DFT results

| Compound | Space group | Case | Method | Remark | Result |
|---|---|---|---|---|---|
| rock-salt indium(III) phosphide | #225 | - | PBE+SOC | - | density of states within about 0.4 eV of the Fermi level 0.452 states/eV per atom |
| tin ditelluride | #227 | +3% biaxial strain in the (001) plane, other dimensions held | PBE+D3(BJ) | - | density of states within about 0.4 eV of the Fermi level 0.641 states/eV per atom; mean in-plane stress, positive in tension 1.450 GPa |
| Co3NiSi8 | #47 | +3% biaxial strain in the (001) plane, other dimensions held | PBEsol | doubtful: the average over energy may be far from the value at the Fermi level itself, and can even change the other way | density of states within about 0.4 eV of the Fermi level 0.296 states/eV per atom |
| Hf2Al3C4 | #194 | - | r2SCAN | - | density of states within about 0.4 eV of the Fermi level 0.093 states/eV per atom |
| Sn5Cu3O8 | #99 | -2.25% biaxial strain in the (001) plane, other dimensions held | rev-vdW-DF2 | - | density of states within about 0.4 eV of the Fermi level 0.248 states/eV per atom; energy relative to the unstrained cell 12.57 meV/atom; mean in-plane stress, positive in tension -5.321 GPa |
| Co7Si4 | #187 | - | rSCAN | - | density of states within about 0.4 eV of the Fermi level 0.772 states/eV per atom; spin polarisation near the Fermi level -44.28 %; largest spin moment on one atom 1.668 μB |
| Co6TiSiGe5 | #183 | - | PBEsol | - | density of states within about 0.4 eV of the Fermi level 0.753 states/eV per atom; spin polarisation near the Fermi level -0.55 %; largest spin moment on one atom 0.161 μB |
| Ca2ZnGe | #69 | - | vdW-DF-cx | - | density of states within about 0.4 eV of the Fermi level 0.446 states/eV per atom |